Calculated properties

Compound, Space group, System, Functional, Remark, Result
amorphous InGaZnO4 cooled from the melt at 3 K/ps, -, "In atom (bonded to 6 O; 3.15 Å from the defect) at interstitial H (charge -1; as H on metal; nearest metals In at 1.8 Å, Zn at 1.9 Å, Zn at 2.1 Å, Zn at 2.3 Å and In at 3.2 Å)", DFT (r2SCAN), "not checked against measurements; a learned potential made the glass; usually not the lowest form at this charge; includes a lasting rearrangement of the glass; without the cell's charged background, about 0.2 eV higher per unit of positive charge; with the core hole its sign may differ", initial-state In 1s binding-energy shift (relative to its element's mean in the defect-free film) -0.18 eV; initial-state In 1s binding-energy shift (relative to the same atom without the defect) 0.08 eV
"dried amorphous SiO2, with strained, exposed Si and 1.4 free OH per nm²", -, "C atom (in C3H8N; bonded to 3 H and N) of reacted Zr(NEtMe)4 (split into C9H24N3Zr (on O and Si) and C3H8N (on Si)), coverage 0.69 per nm²", r2SCAN ΔSCF on r2SCAN+rVV10 geometries, "its lab check passed, but had no case like this; one small patch, and a learned potential made the glass; the surface is metastable, as it has a lower form; other products may be lower", "core-level C 1s binding energy (from the vacuum level of the adsorbate-free surface, calibrated to one measured line) 290.37 eV"
interstitial F at the (011) twin boundary in C54 TiSi2, -, "3.53 solute atoms per nm², with a the shortest axis and c the longest", PBEsol + Landauer transport, the same calculation in r2SCAN missed its lab check on pure metals' clean boundaries, specific resistance added to the clean boundary's 1.29 fΩ m²; specific resistance 2.07 fΩ m²; mean electron reflection probability 55.9 %; Landauer conductance per area 0.2700 ×10¹⁵ S/m²
R-type WSe2 homobilayer with AbA BcB stacking, -, "planes listed from the bottom, A/B/C for anions, doped via symmetric top and back gates, Fermi-Dirac smearing of 300 K, atomic coordinates frozen", rev-vdW-DF2, not checked against measurements; rough if the carriers fill a light pocket, Fermi level minus the valence band maximum with 3×10¹³ holes per cm² -45 meV; Fermi level minus the valence band maximum with 1×10¹³ holes per cm² 2 meV; Fermi level minus the valence band maximum with 0.3×10¹³ holes per cm² 40 meV; Fermi level minus the conduction band minimum with 0.3×10¹³ electrons per cm² -69 meV; Fermi level minus the conduction band minimum with 1×10¹³ electrons per cm² -36 meV; Fermi level minus the conduction band minimum with 3×10¹³ electrons per cm² -1 meV
polar orthorhombic (Pca21) HfO2 with Al on 12.5% of the cation sites and Nb on 12.5% of the cation sites, -, "stress-free, one quasi-random Hf24Al4Nb4O64 cell, uniform polarization reversal through the tetragonal structure", r2SCAN+rVV10, the tetragonal structure is distorted, mean travel of the anions relative to the cations 0.373 Å; effective charge of an anion over its travel -1.94 e
Mo(110) with half a monolayer of O adsorbed at three-fold hollows in a (2×1) pattern, -, "surface Mo atom (bonded to O and 10 Mo, and to O of the adsorbate; 1.2 Å below the adsorbate-free surface's top heavy atom; one of 2 alike) beside reacted Si(OEt)4 (split into C6H15O3Si (on Mo and O) and C2H5O (on Mo)), areal coverage of 0.89 per square nanometer", PBEsol ΔSCF on r2SCAN+rVV10 geometries, "its lab check passed, but had no case like this; other products may be lower", "core-level Mo 3d5/2 binding energy (from the Fermi level, calibrated to one measured line) 228.13 eV; core-level Mo 3d5/2 binding-energy shift (relative to the substrate's own line) 0.23 eV"
"near-interface Ga dangling bond backed by three N, Si3N4 on GaN(1-100)", -, "0.7 Å into the GaN from interface 1, total charge 0, reaction: Ga• + H2 → Ga-H + H", r2SCAN+rVV10, one path at one site in one model; not checked against measurements, energy of the initial state relative to the neutral dangling bond alone and H2 in the gas 0.45 eV; reaction energy from separated reactants to separated products 1.59 eV
gaseous HfCl3(OH), -, name: trichloro(hydroxo)hafnium, ωB97M-V without VV10//ωB97X-D3(BJ), -, dipole moment 2.79 D
a-GaZnO (Ga:Zn = 2:1), -, "O atom (neighbours Ga at 1.81 Å (which has 4 O), Zn at 1.91 Å (4 O), Zn at 1.96 Å (5 O); 5.08 Å from the defect) at interstitial H (charge 0; as H on metal; nearest metals Zn at 1.7 Å, Zn at 1.8 Å, Zn at 2.1 Å, Ga at 3.3 Å and Ga at 3.5 Å)", DFT (r2SCAN), a learned potential made the glass; this form is never the stable one in HSE06, net s spin on the atom (in its PAW sphere) 0.003 electrons; net p spin on the atom (in its PAW sphere) 0.069 electrons
c-silicon, -, "Tc in an interstitial position, charge -1, spin 1, about Td symmetry, nucleus: Si with 4 Si at 2.35 to 2.36 Å, 5.93 Å from the atom with the most spin, mean of 12 alike", hybrid DFT (HSE06), sensitive to the k-mesh; the isotropic part lacks core polarization, isotropic ²⁹Si hyperfine coupling a -5.56 MHz; axial ²⁹Si hyperfine coupling b (A∥ = a + 2b) -0.34 MHz
Cu, Fm-3m, "Sb on Cu's site at the 1/2⟨110⟩ edge dislocation, Burgers vector 1/2⟨110⟩, line along ⟨112⟩, glide plane (111), one defect per 8.7 Å of line", DFT-PBEsol, -, distance from Sb to its nearest atom (in the bulk) 2.61 Å; Löwdin charge of Sb (in the bulk) -0.72 e
O-vacancy defect in a-In-Ga-Zn-O of metal composition In:Ga:Zn = 4:1:1 (atomic), -, "number of atoms: 174, sample index: 3", HISS + transition-state theory with r2SCAN prefactors, a learned potential made the glass; not checked against measurements, "log10 of the defect's diffusivity in cm²/s (at 100 °C, Fermi level at the conduction band minimum, with trapping at charge 0) -15.0; log10 of the defect's diffusivity in cm²/s (at 200 °C, Fermi level at the conduction band minimum, with trapping at charge 0) -12.1; log10 of the defect's diffusivity in cm²/s (at 300 °C, Fermi level at the conduction band minimum, with trapping at charge 0) -10.3; log10 of the defect's diffusivity in cm²/s (at 400 °C, Fermi level at the conduction band minimum, with trapping at charge 0) -9.0"
bare monoclinic-phase HfO2 (001) substrate, -, "C atom (in C2H5O; bonded to 2 H, O and C) of reacted EtOH (split into C2H5O (on Hf) and H (on O)), areal coverage of 0.95 per square nanometer", HSE06 ΔSCF on r2SCAN+rVV10 geometries, "not checked against measurements; the surface is metastable, as it has a lower form; other products may be lower", "core-level C 1s binding-energy shift (relative to C bonded to 2 H, O and C in gaseous EtOH) -0.55 eV"
substitutional Mg on an In site near the amorphous Al2O3/amorphous In3GaZn2O8 interface, -, "a-In3GaZn2O8 side of interface 1, d = 2.4 Å", DFT (r2SCAN), one site in one model; the glass itself may hold the carrier; includes a wider rearrangement of the stack; the same calculation in HSE06 missed its lab check, transition level above valence band of amorphous In3GaZn2O8 (+1/-1) 0.37 eV
wurtzite zinc(II) oxide, -, "Cd dopant on a Zn site, neutral charge state", DFT-PBEsol, -, on-site force constant of Cd (softest direction) 10.4 eV/Å²; on-site force constant of Cd (intermediate direction) 11.1 eV/Å²; on-site force constant of Cd (stiffest direction) 11.1 eV/Å²
glassy Ga2O3, -, "O atom (bonded to 3 Ga; 2.41 Å from the defect) at interstitial H (charge -1; as a hydroxyl; nearest metals Ga at 2.4 Å, Ga at 2.4 Å, Ga at 2.8 Å, Ga at 3.0 Å and Ga at 3.3 Å)", DFT (r2SCAN), "such values missed their lab check; a learned potential made the glass; metals trap two of the electrons, and in HSE06 such forms are almost never as stable as charge +1; includes a lasting rearrangement of the glass", quadrupole coupling C_Q of ¹⁷O 6.15 MHz; field-gradient asymmetry η 0.17